Simulation summary

La2Au4Ga3Si (#21), Cd atom occupying an Au lattice site (Cd_Au) (site 1 of 3), 1 in 12 by r2SCAN+D4+SOC -> density of states within about 0.4 eV of the Fermi level 0.440 states/eV per atom
Ni2Cu3Ag3Al2 (#6) by MS-B86bl -> density of states within about 0.4 eV of the Fermi level 0.561 states/eV per atom, spin polarisation near the Fermi level -25.93 %, largest spin moment on one atom 0.429 μB
Au7Ag5 (#12), Pt atom occupying an Ag lattice site (Pt_Ag) (next to 5 Ag and 7 Au), 1 in 15 by LDA -> density of states within about 0.4 eV of the Fermi level 0.261 states/eV per atom
Fe6Pt3PdNi2 (#123), Co atom occupying a Fe lattice site (Co_Fe) (site 1 of 3), 8.33% Co by r2SCAN -> density of states within about 0.4 eV of the Fermi level 0.621 states/eV per atom, spin polarisation near the Fermi level -52.44 %, net spin moment of the cell 40.65 μB, largest spin moment on one atom 3.155 μB
YbCu2 (#141) by TM -> density of states within about 0.4 eV of the Fermi level 0.507 states/eV per atom
ScNb2Rh9 (#123), neutral Nb-on-Rh antisite (Nb_Rh) (site 4 of 4), 48-atom cell by HSE06 -> density of states within about 0.4 eV of the Fermi level 0.473 states/eV per atom
NbFe (#221) by BLYP -> density of states within about 0.4 eV of the Fermi level 0.995 states/eV per atom, spin polarisation near the Fermi level 49.29 %, largest spin moment on one atom 1.269 μB
NbNi2Sn (Fm-3m) by optPBE-vdW -> density of states within about 0.4 eV of the Fermi level 0.722 states/eV per atom
TiTaMo2Al8 (#44), neutral Al vacancy (V_Al) (next to 6 Al, 3 Mo, 1 Ta and 2 Ti), 36-atom cell by PBEsol -> density of states within about 0.4 eV of the Fermi level 0.593 states/eV per atom
SnPtGe (#216), neutral Ge-on-Sn antisite (Ge_Sn), 24-atom cell by MS-B86bl -> density of states within about 0.4 eV of the Fermi level 0.386 states/eV per atom
VNbO4 (#12) by vdW-DF -> density of states within about 0.4 eV of the Fermi level 0.434 states/eV per atom, spin polarisation near the Fermi level 99.15 %, largest spin moment on one atom 1.767 μB
HfZr2TiN2 (Amm2), O substituting for N (next to 2 Hf, 2 Ti and 2 Zr), 1 in 8 by PBEsol -> density of states within about 0.4 eV of the Fermi level 0.514 states/eV per atom
RhPt3 (Fmmm) by LDA -> density of states within about 0.4 eV of the Fermi level 1.599 states/eV per atom
W (Pm-3n) by r2SCAN+rVV10 -> density of states within about 0.4 eV of the Fermi level 0.372 states/eV per atom
IrPt6Pd (P4/mmm) by AM05 -> density of states within about 0.4 eV of the Fermi level 1.501 states/eV per atom
IrRh2CoO8 (Cmmm) by LDA -> density of states within about 0.4 eV of the Fermi level 0.593 states/eV per atom